Computed values

La2Pd2In (P4/mbm, tetragonal) | r2SCAN | plasma frequency: 3.5 eV | Fermi-surface rms of the electron group velocity: 0.40 ×10⁶ m/s | ħω_ln: 8.8 meV | ħω̄_2: 10 meV | λ⟨ω²⟩: 62 meV² | λ-weighted median phonon energy: 9.1 meV
Pd5HgAs (P4/mmm, tetragonal) | r2SCAN | plasma frequency: 5.1 eV | Fermi-surface rms of the electron group velocity: 0.67 ×10⁶ m/s | ħω_ln: 12 meV | ħω̄_2: 15 meV | λ⟨ω²⟩: 45 meV² | λ-weighted median phonon energy: 13 meV
TaRh3Al2 (P4/mmm) | PBEsol+SOC | plasma frequency: 5.3 eV | Fermi-surface rms of the electron group velocity: 0.69 ×10⁶ m/s | ħω_ln: 14 meV | ħω̄_2: 17 meV | λ⟨ω²⟩: 80 meV² | λ-weighted median phonon energy: 12 meV
Y3Ni4B4C3 (I4/mmm, tetragonal) | r2SCAN | ħω_p,a: 3.4 eV | plasma energy along the c axis: 2.6 eV